Within PBEsol, the band of the antisymmetric N-C stretch of CH3 bonded to N (mixed with the rock of CH3 bonded to N; skeletal bend at Si bonded to two C, N and O; one mode per cell) at the reacting site after the step O-H* + SiMe2(NMe2)2 → O-SiMe2(NMe2)* + HNMe2 on hydroxylated (101) face of α-cristobalite SiO₂ with 4.9 OH nm⁻² present as single silanols (1.6 nm² surface cell) (remark: not checked against measurements; the product may have lower forms; rough, from few k-points) is found to have an infrared intensity (per cell, summed over both in-plane directions) of 31 km/mol.
The band of the symmetric N-H stretch of NH2 bonded to Si (the higher in wavenumber of 2 such; one mode per cell) at the reacting site after the step N-H* + MoO2Cl2 → N-MoO2Cl* + HCl on Si(100)-(2×1), with one NH2 and one H on each dimer, and every NH2 on the same side of the row (1.2 nm² cell) was studied in rev-vdW-DF2 (remark: not checked against measurements; the product may have lower forms), where its infrared intensity (per cell, field normal to the surface) equals 1.6 km/mol.